With r2SCAN+U, we obtain for Ru4FeSr10O20 (I4/m, #87) a formation enthalpy of -2.48 eV per atom.

With r2SCAN meta-GGA, we obtain for Al2Zn4Ag3 (C2/m, #12) a formation enthalpy of 0.01 eV per atom.

With r2SCAN meta-GGA, we obtain for CoMo2TiP4 (P-3m1, #164) a formation enthalpy of -0.79 eV per atom.

Calculations on SnHfCrO6 (P-31c, #163) with r2SCAN+U yield a formation enthalpy of -2.50 eV per atom.

With r2SCAN meta-GGA, we obtain for AuPd2Ti (Pmmn, #59) a formation enthalpy of -0.57 eV per atom.

Calculations on Al3Y2La (P4/mmm, #123) with r2SCAN meta-GGA yield a formation enthalpy of -0.42 eV per atom.

With r2SCAN+rVV10, we obtain for Sr2PdSb3 (Pmm2) a formation enthalpy of -0.82 eV per atom.

With r2SCAN+U, we obtain for huntite-type GdFe3B4O12 a formation enthalpy of -2.49 eV per atom.

Calculations on KRb5I6 (C2/m, #12) with r2SCAN+rVV10 yield a formation enthalpy of -1.71 eV per atom.

With r2SCAN+U, we obtain for MnZrO4 (P2/c) a formation enthalpy of -2.79 eV per atom.

With r2SCAN meta-GGA, we obtain for Cd2PdO4 (Pbam) a formation enthalpy of -0.98 eV per atom.

With r2SCAN meta-GGA, we obtain for Sn2GaSc8 (C2/m, #12) a formation enthalpy of -0.40 eV per atom.

With r2SCAN meta-GGA, we obtain for Rh2SbTe3 (Pm, #6) a formation enthalpy of -0.49 eV per atom.

With r2SCAN+U+rVV10, we obtain for CuTlBr5 (C2/c, #15) a formation enthalpy of -0.43 eV per atom.

With r2SCAN+rVV10, we obtain for Sn4Se3S (Pmn21, #31) a formation enthalpy of -0.43 eV per atom.

Calculations on Sn2Ag (I4/mcm, #140) with r2SCAN meta-GGA yield a formation enthalpy of 0.14 eV per atom.

With r2SCAN+U, we obtain for Y2CrTiO6 (P21/c) a formation enthalpy of -3.41 eV per atom.

With r2SCAN meta-GGA, we obtain for ZnPd4Mg2Y (R-3m, #166) a formation enthalpy of -0.69 eV per atom.

With r2SCAN+U, we obtain for TcCe7Br12 (R-3, #148) a formation enthalpy of -1.90 eV per atom.

With r2SCAN meta-GGA, we obtain for BaCuHgF6 (C2) a formation enthalpy of -2.50 eV per atom.

Calculations on Ni2TaTi3 (P4/mmm, #123) with r2SCAN meta-GGA yield a formation enthalpy of -0.21 eV per atom.

With r2SCAN+rVV10, we obtain for (H3O)Na3(UO2)2(SeO3)4·H2O (P-1, #2) a formation enthalpy of -1.73 eV per atom.

With r2SCAN meta-GGA, we obtain for Al3RhHf2 (R-3m, #166) a formation enthalpy of -0.74 eV per atom.

With r2SCAN meta-GGA, we obtain for SnZn2Ca2 (Cmmm, #65) a formation enthalpy of -0.47 eV per atom.